formula & space group & functional & remark & mean electron mass [electron masses] \\
\hline
BaBePH & P3m1, trigonal & TASK & - & 0.76 \\
ordered AlAs$_{0.5}$Sb$_{0.5}$ & Pmn2$_{1}$, orthorhombic & r²SCAN & - & 0.24 \\
In2SnO5 & Cmcm & r²SCAN & - & 0.23 \\
GaAsO$_{4}$ & I4$_{1}$/amd, tetragonal & LDA & - & 0.22 \\
Mg$_{5}$ZnS$_{2}$Se$_{2}$Te$_{2}$ & P1, triclinic & GGA-PBEsol & - & 0.19 \\
CaS$_{2}$O$_{6}$ & R3, rhombohedral & PBEsol+D3(BJ) & - & 1.06 \\
Cd$_{2}$BeSeTe$_{2}$ & P3m1, trigonal & GGA-PBEsol & - & 0.09 \\
CaAg$_{2}$SiSe$_{2}$S$_{2}$ & C2, monoclinic & r2SCAN+D3(BJ) & - & 0.25 \\
Ag$_{2}$CuAsS$_{4}$ & I$\bar{4}$, tetragonal & TASK & - & 0.21 \\
SrGe$_{4}$Se$_{2}$S$_{3}$ & Immm, orthorhombic & r²SCAN & doubtful & 0.14 \\
SnB$_{2}$TiO$_{6}$ & R$\bar{3}$, rhombohedral & HLE17 & doubtful & 3.13 \\
TiSiC$_{2}$ & Pmc2$_{1}$, orthorhombic & LDA & - & 1.06 \\
ordered LiSn$_{0.5}$Ge$_{0.5}$S$_{2}$ & I$\bar{4}$2m, tetragonal & r²SCAN & - & 0.33 \\
RbKNaAs & F$\bar{4}$3m, cubic & SCAN+rVV10 & - & 0.14 \\
ZrPt2S4Se2 & Cm & SCAN & doubtful: the cells may differ in a second way, such as a distortion that only some of them made, so their differences needn't come from the stated change & 0.78 \\
LaAlCN2O2 & P3m1 & r2SCAN+rVV10 & - & 1.32 \\
GaB$_{3}$Sb$_{3}$As & Pmm2, orthorhombic & vdW-DF3-opt1 & - & 0.26 \\
SrSnF6 & R-3m & TASK & - & 0.79 \\
PbAg2SiS3Se & P1 & optPBE-vdW & - & 0.54 \\
MgSnPAs & Cc, monoclinic & LDA & - & 0.09 \\
ordered Mg$_{0.5}$Hg$_{0.5}$Te & P3m1, trigonal & WC & - & 0.04 \\
Sr2ZnO2ClBr & I4mm & r2SCAN+D3(BJ) & - & 0.38 \\
K$_{4}$ZnSb$_{2}$ & R$\bar{3}$m, rhombohedral & r²SCAN & - & 0.25 \\
ordered Mg$_{0.5}$Cd$_{0.25}$Zn$_{0.25}$O & I$\bar{4}$2m, tetragonal & r2SCAN+D3(BJ) & - & 0.28 \\
AgZrPO$_{5}$ & C2/c, monoclinic & LDA & - & 0.55 \\
Li$_{2}$BaTe$_{2}$ & P$\bar{3}$m1, trigonal & r²SCAN & doubtful & 0.60 \\
Au$_{2}$SnS$_{2}$Se & Cmc2$_{1}$, orthorhombic & EV93 & - & 0.55 \\
Sr$_{3}$S$_{2}$Se & P$\bar{3}$m1, trigonal & GGA-PBEsol & - & 0.39 \\
KNaBaSn & F$\bar{4}$3m, cubic & GGA-PBEsol & doubtful & 0.28 \\
In$_{3}$Al$_{3}$PSb$_{5}$ & P3m1, trigonal & HSE & doubtful: the gap is so narrow that the bands may be inverted & 0.08 \\
BaCdH$_{2}$O$_{2}$F$_{2}$ & Pm, monoclinic & GGA-PBEsol & - & 0.46 \\
ordered Zn$_{0.5}$Hg$_{0.5}$SiO$_{3}$ & R3, rhombohedral & mTASK & - & 0.36 \\